rev-vdW-DF2 run on ZrWS₂Te₂ (space group P-6m2) finished: electronic DOS in a window of about ±0.4 eV centered on the Fermi energy = 0.519 states/eV per atom
r2SCAN+rVV10 run on Ni₃PtTi₄Si₄ (space group Pm), neutral missing nickel atom (v_Ni) (site 1 of 3), calculated in a cell of 24 atoms finished: electronic DOS in a window of about ±0.4 eV centered on the Fermi energy = 0.534 states/eV per atom
vdW-DF-C09 run on PbSrLi₂N₂ (space group Fmmm) finished: electronic DOS in a window of about ±0.4 eV centered on the Fermi energy = 0.159 states/eV per atom
rSCAN run on Ti₂Hf₂CN₃ (space group R-3m), neutral antisite titanium on the hafnium sublattice (Ti_Hf), calculated in a cell of 32 atoms finished: electronic DOS in a window of about ±0.4 eV centered on the Fermi energy = 0.304 states/eV per atom